DFT results

formula; space group; case; functional; remark; result
SnPbTi2O6; I4mm; -; WC; -; average volume per atom 13.0 Å^3/atom
BaCoTe2O8; C2/m; (100) surface, 4.2 Å film; DFT-r2SCAN; -; magnetic moment 0.08 Bohr magnetons per atom
GaAlNP; P-4m2; -; DFT (LDA); -; average DOS within approximately ±0.4 eV of the Fermi level 0.102 states/eV per atom
In2Si2O7; C2/m; tungsten atom occupying a silicon lattice site (W(Si)), 1 of 6 replaced; DFT-r2SCAN; doubtful: the result may have an error that comes from the set-up or the analysis; largest local magnetic moment (spin contribution) 0.795 μ_B